First-principles data

r2SCAN-D4//ωB97X-D3(BJ) run on reaction TaBr5(g) + Si2Cl6(g) → Ta(SiCl3)Br4(g) + SiBrCl3(g) (remark: not checked against measurements; an atom bridges the metal and another atom in the product) finished: enthalpy of reaction at 298 K = 40.4 kJ/mol
PW6B95-D3(BJ)//ωB97X-D3(BJ) run on gas-phase reaction MoO2(acac)2 + SiH3NHSiH3 → MoO(N(SiH3)2)(acac)2(OH), second reactant: a molecular model of an imide bridge; surface modeled: silicon nitride; acac: acetylacetonate (remark: not checked against measurements) finished: enthalpy of reaction at 298 K = 31.0 kJ/mol
PBE0-D3(BJ)//ωB97X-D3(BJ) run on formation of Ta(CH2)(CH3)2Cl2 and H2 from Ta(CH3)3Cl2 and a free H atom via gas-phase abstraction (remark: the same calculation in ωB97M-V missed its lab check on transition metals' reaction enthalpies) finished: enthalpy of reaction at 298 K = -22.7 kJ/mol
PBE0-D3(BJ)//ωB97X-D3(BJ) run on homogeneous gas reaction in which Pt(CH3)2(CO)2 oxidatively adds CH4 to afford PtH(CH3)3(CO)2 (remark: the same calculation in ωB97M-V missed its lab check on transition metals' reaction enthalpies; the path may end in a higher isomer of the product) finished: enthalpy of reaction at 298 K = 141.1 kJ/mol